1. gaseous TiCpF2, name: (cyclopentadienyl)difluorotitanium: B2GP-PLYP-D3(BJ)//ωB97X-D3(BJ) (remark: not checked against measurements) vertical ionization energy 7.71 eV, IP_ad 7.62 eV, vertical electron affinity 0.16 eV
2. AlI₂ adsorbate on the Al/Ir-terminated IrAl(110) facet: RPBE//rev-vdW-DF2 (remark: the same calculation in rev-vdW-DF2 missed its lab check; some starts fell apart, so it may be short-lived) energy of formation from Al(s), HI(g) and H₂(g) -3.41 eV